Computed values

| Formula | Functional | Remark | Result |
|---|---|---|---|
| a-Ni₈₂P₁₈ | r2SCAN meta-GGA | a learned potential made the glass | harmonic cV at 100 K 0.240 J/g·K; harmonic cV at 150 K 0.327 J/g·K; harmonic cV at 200 K 0.375 J/g·K; harmonic cV at 250 K 0.403 J/g·K; harmonic cV at 300 K 0.420 J/g·K; harmonic cV at 400 K 0.438 J/g·K |
| melt-quenched amorphous SiO₂-Al₂O₃-Ta₂O₅ (molar ratio 85.7:7.4:6.9) | a learned potential | - | mass density ρm 2.803 g/cm³; atomic number density ρ0 64.643 atoms/nm³; average coordination number of the cations 4.117 |